DFT results

formula  system  functional  remark  ⁹¹Zr hyperfine interaction tensor eigenvalue closest to zero [MHz]  ⁹¹Zr principal hyperfine coupling constant of intermediate magnitude [MHz]  zirconium-91 principal hyperfine coupling (largest in magnitude) [MHz]
baddeleyite (ZrO2)  O vacancy defect next to Ti on the Zr site, charge -1, spin 1/2, on the O site with 3 Zr at a mean 2.09 Å, about C1 symmetry, nucleus: Zr with 6 O at 2.04 to 2.29 Å, 3.36 Å from the atom with the most spin  HSE06  hardly checked against measurements for such a metal; the isotropic part is numerically unsure by about 3 MHz; the isotropic part lacks core polarization  11.5  16.2  20.6